According to HSE12, Sc$_3$GeSe$_2$ in Immm (-3% axial strain in the [100] direction) (remark: without LO-TO splitting) has a top zone-centre optical mode of 278 cm^-1.

According to r2SCAN, ordered Ba$_{0.5}$Sr$_{0.5}$Te in P4/mmm (at 3 gigapascals) has a lattice parameter a of 4.755 angstrom, a unit cell dimension c of 6.724 angstrom, a mass per unit volume of 5.244 g cm⁻³, an average nearest-neighbor distance of 3.362 angstrom, a smallest first-neighbour distance of strontium of 3.362 angstrom and a longest Sr–neighbour distance in the first coordination sphere of 3.362 angstrom.

At the TM level, PdAuAgIn in I$\bar{4}$m2 shows an average volume per atom of 17.0 Å^3/atom.

At the PBEsol level, Sr$_2$AgAuO$_4$ in C2/m shows a static dielectric constant of 15.1.

According to PBEsol, CaHfN$_2$ in I4$_1$/amd has an average volume per atom of 12.6 Å^3/atom.

According to BEEF-vdW, Cs$_2$NiO$_2$ in I4/mmm has a maximum spin magnetic moment on a single atom of 1.201 μ_B.

At the r2SCAN level, intermetallic YMn2In in R3m (remark: doubtful: it relaxed to a cell whose proportions differ from the given one's by over 8%) shows a lowest q = 0 optical phonon frequency ν$_{opt}$ (minus sign if imaginary) of 72.18 cm^-1.

According to r2SCAN, Ca$_4$SOF$_4$ in C2/m has a lowest q = 0 optical phonon frequency ν$_{opt}$ (minus sign if imaginary) of 49.08 cm^-1, an orientationally averaged electronic relative permittivity ε$_r$,∞ of 2.966 and a static refractive index n(0) averaged over directions of 1.722.

At the PET-OMAD-S+D3(BJ) (machine-learned potential) level, MgGa$_4$As$_4$Se in R3m shows a shear modulus (VRH average) of 28.88 GPa, a Hill-averaged Young's modulus of 75.45 GPa, a C11 of 115.2 GPa, a C12 of 43.13 GPa, a C13 of 35.42 GPa and a C33 of 125.1 GPa.

At the SCAN level, ordered YFe$_2$Si$_{1.5}$Ge$_{0.5}$ in Amm2 (biaxial ε$_∥$ = +1.2%, (001) plane) shows a DOS within ~0.2 eV of E$_F$ of 0.737 states/eV per atom.

At the r2SCAN level, ordered ZrMo$_{0.5}$W$_{0.5}$Ge$_2$Si$_2$ in C222 shows a mass per unit volume of 7.488 g cm⁻³, an average nearest-neighbor distance of 2.571 angstrom, a lattice parameter a of 8.709 angstrom, a unit-cell parameter b of 9.016 angstrom, a unit cell dimension c of 4.886 angstrom and a mean Zr-site bond distance (CN = 14) of 2.977 angstrom.

At the HSE06 level, BaRhGeSi$_2$ in I4mm shows a B$_0$ of 94 GPa.

According to CAM-B3LYP, Mg2STe in P3m1 (remark: without LO-TO splitting) has a top zone-centre optical mode of 346 cm^-1.

According to r²SCAN+D3(BJ), BiSbTe in C2/m (at 1 gigapascals) has a calculated band gap of 0.00 eV.

At the r2SCAN level, CdHg$_5$S$_2$Se$_4$ in P1 (biaxial ε$_∥$ = +1%, (001) plane) shows an average volume per atom of 28.5 Å^3/atom.

At the MS-B86bl level, Sr$_2$FeO$_2$F$_2$ in I4/mmm shows a DOS within ~0.2 eV of E$_F$ of 0.098 states/eV per atom, a spin polarisation near the Fermi level of -39.43 % and a maximum spin magnetic moment on a single atom of 3.302 μ_B.

At the PBEsol level, Au$_5$Cu in P4/mmm (remark: without LO-TO splitting) shows a top zone-centre optical mode of 200 cm^-1.

According to TM, Sr4SbTe2Cl in I4/mmm (-1.2% biaxial strain in the (100) plane) has an E$_{strain}$ of 3.053 meV atom⁻¹ and a ⟨σ$_∥$⟩ (tension positive) of -1.119 GPa.

At the HSE06 level, RbTl$_2$NbSe$_4$ in I$\bar{4}$2m (at 2 gigapascals) (remark: without LO-TO splitting) shows a top zone-centre optical mode of 323 cm^-1.

At the r2SCAN level, In3GaSe4 in Cmcm shows an enthalpy of formation of -0.59 eV/atom.

According to PBEsol, CrB-type YSi in Cmcm (+3% biaxial strain in the (100) plane) has a lowest q = 0 optical phonon frequency ν$_{opt}$ (minus sign if imaginary) of 146.4 cm^-1.

At the PBEsol level, BaCu$_2$Si in Pmmn shows an enthalpy of formation of -0.28 eV/atom.

At the HSE06 level, Na$_2$NiZnO$_4$ in P2/m (-2.4% axial strain in the [100] direction) shows an average volume per atom of 9.9 Å^3/atom.

At the r2SCAN level, ordered MgS$_{0.25}$Se$_{0.75}$ in Pm$\bar{3}$m (at 6 gigapascals) (remark: without LO-TO splitting) shows a top zone-centre optical mode of 283 cm^-1.

According to PBEsol, La$_2$Rh in P$\bar{3}$m1 has an intrinsic resistivity at 300 K of 55.6 micro-ohm cm.

According to PET-OMAD-S+D3(BJ) (machine-learned potential), HgHBr in P1 has an enthalpy of formation of -0.32 eV/atom.

At the MS1 level, stannite Cu$_2$ZnSiTe$_4$ in I$\bar{4}$2m shows an average volume per atom of 26.2 Å^3/atom.

At the PBEsol level, HgGaAlTe$_3$Se in P1 shows a longitudinal sound velocity v$_l$ (polycrystalline) of 3.026 km/s, a transverse sound velocity v$_t$ of the polycrystalline aggregate of 1.718 km/s and a Debye temperature from elastic constants of 183.0 K.

According to HSE12+SOC, CdSnZn$_2$Te$_4$ in I$\bar{4}$ has a calculated band gap of 1.06 eV.

At the PBEsol level, ordered SrIrSn$_{0.5}$Si$_{0.5}$ in P4mm shows an average volume per atom of 23.3 Å^3/atom.

According to rev-vdW-DF2, AgPbTeF in P4/nmm (at 1.5 gigapascals) has an average volume per atom of 22.7 Å^3/atom.

According to SOGGA11, ordered NbW$_{0.5}$Mo$_{0.5}$C$_2$ in Cm has an average volume per atom of 10.9 Å^3/atom.